Calculated properties

TaN (P-62m), Si migration by the vacancy mechanism, on Ta's site, paired with a vacancy of Ta | r²SCAN (remark: not checked against measurements; may not be converged with the cell's size) | solute–vacancy binding energy (positive = attractive): -0.02 eV
NiSi (Pnma), Hf migration by the vacancy mechanism, on Ni's site, paired with a vacancy of Ni, axes b < a < c | r²SCAN (remark: not checked against measurements; the host rearranges differently round the pair and the lone vacancy) | solute–vacancy binding energy (positive = attractive): 0.78 eV